Simulation summary

Formula & System & Method & Remark & Stable charge with the Fermi level at the VBM of 4H-SiC [e] & Stable charge with the Fermi level at the CBM of 4H-SiC [e] \\
\hline
V_O defect in the vicinity of the polar-face 4H-SiC/nitrided SiO2 interface & defect 1.5 Å deep in amorphous SiO2 from interface no. 2, nitridated SiO2 on the C face of (000-1) 4H-SiC, at a site bound to 2 Si & DFT-HSE06 & one site in one model; shallow levels aren't counted & 2 & 0.00 \\